Calculated properties

film of Ta(110) (Im-3m) on LaLuO3(100) (Pnma) / r2SCAN+rVV10 (remark: this method failed a lab check: work of separation) / separation work: 2.09 J/m^2
interface between Au(111) and BaO(110) (rock salt type) / r2SCAN+rVV10 (remark: this method failed a lab check: a work of adhesion's change between two substrates) / ideal work of separation (W_sep): 0.970 J/m^2 / effective work of adhesion min(W_sep, 2γ_metal): 0.973 J/m^2 / Young's contact angle: 102 °
F-43m CdS(110) on Cmc21 BaMgF4(010), fit 2 / r2SCAN+rVV10 / separation work: 0.288 J/m^2 / shortest interatomic distance across the interface: 2.44 Å / interface dipole: 0.626 eV
Pm-3m ScAl3(100) on R-3m RbDyS2(10-11), fit 3 / r2SCAN+rVV10 (remark: this method failed a lab check: work of separation) / separation work: 0.557 J/m^2
film of V3S(110) (I-42m) on Rh(111) (Fm-3m) / r2SCAN+rVV10 / separation work: 4.43 J/m^2 / shortest interatomic distance across the interface: 2.43 Å / CPD: -1.70 eV
film of Ag3Sn(100) (Pmmn) on InSb(110) (F-43m) / r2SCAN+rVV10 (remark: this method failed a lab check: work of separation) / separation work: 0.835 J/m^2
film of YI3(0001) (R-3) on SrMg2Sb2(0001) (P-3m1) / r2SCAN+rVV10 / separation work: 0.235 J/m^2 / shortest interatomic distance across the interface: 3.20 Å / interface dipole: -0.268 eV
I41/amd Sn(100) on R-3m Sb(0001), fit 2 / r2SCAN+rVV10 / separation work: 0.536 J/m^2 / shortest interatomic distance across the interface: 3.09 Å / CPD: -0.101 eV
film of TiSi(210) (Pnma) on YZn(100) (Pm-3m) / r2SCAN+rVV10 / separation work: 2.56 J/m^2 / shortest interatomic distance across the interface: 2.36 Å / CPD: 0.130 eV
film of PbTiO3(100) (Pm-3m) on MoSe2(0001) (P6_3/mmc) / r2SCAN+rVV10 / separation work: 0.511 J/m^2 / shortest interatomic distance across the interface: 2.95 Å / interface dipole: 0.303 eV
Pm-3m ZrRu(110) on Pm-3m TaIr3(110) / r2SCAN+rVV10 / separation work: 5.03 J/m^2 / shortest interatomic distance across the interface: 2.57 Å / CPD: -0.217 eV
Fm-3m Xe(100) on Pn-3m Cu2O(111), fit 3 / r2SCAN+rVV10 / separation work: 0.244 J/m^2 / shortest interatomic distance across the interface: 2.68 Å / interface dipole: -0.929 eV
film of GaAs(100) (F-43m) on Ba3In2O6(001) (I4/mmm) / r2SCAN+rVV10 / separation work: 1.00 J/m^2 / shortest interatomic distance across the interface: 1.90 Å / interface dipole: 2.15 eV
film of Pd2B(110) (Pnnm) on Hf5Si3(10-11) (P6_3/mcm) / r2SCAN+rVV10 / separation work: 3.81 J/m^2 / shortest interatomic distance across the interface: 2.43 Å / CPD: 0.748 eV
P6/mmm ScB2(10-11) on P6/mmm SrAg5(10-10) / r2SCAN+rVV10 / separation work: 1.84 J/m^2 / shortest interatomic distance across the interface: 2.24 Å / CPD: -0.319 eV
film of ZrGeO4(112) (I4_1/a) on Rb2TeCl6(111) (Fm-3m), lattice match 2 / r2SCAN+rVV10 / separation work: 0.421 J/m^2 / shortest interatomic distance across the interface: 2.75 Å / interface dipole: 1.19 eV